crystal & space group & functional & result \\
\hline
cuspidine-type Nd$_{4}$Ga$_{2}$O$_{9}$ & - & DFT (r2SCAN) & elastic modulus c$_{46}$ 3.0 GPa \\
FeAl$_{2}$Br$_{8}$ (iron aluminum bromide) & C2/m & r2SCAN+U+rVV10 shifted to the HSE06 gap & lowest photon energy with direct absorption coefficient α$_{dir}$ ≥ 1 μm⁻¹ 4.10 eV; calculated absorption onset energy minus bandgap 0.11 eV; lowest photon energy with direct absorption coefficient α$_{dir}$ ≥ 10 μm⁻¹ 4.81 eV; direct contribution to the absorption coefficient at 589 nm 0.00 per μm; ideal solar cell efficiency η (thickness L = 0.5 μm, direct absorption) 0.0 % \\
C$_{3}$H$_{12}$BiCl$_{3}$N$_{6}$S$_{3}$ & Cc & r2SCAN+rVV10 shifted to the HSE06 gap & n(589 nm) nearly ⊥ bc 1.97; index of refraction for b-polarized light (589 nm) 2.01; 589 nm refractive index for polarization 3° off the c-axis 2.05 \\
CrHfTe$_{4}$ (chromium hafnium telluride) & P2/m & r2SCAN+rVV10 & elastic modulus c$_{44}$ 12.5 GPa; elastic modulus c$_{55}$ 12.3 GPa; elastic modulus c$_{66}$ 22.5 GPa; elastic modulus c$_{15}$ -5.8 GPa; elastic modulus c$_{25}$ 4.7 GPa; elastic modulus c$_{35}$ 0.1 GPa \\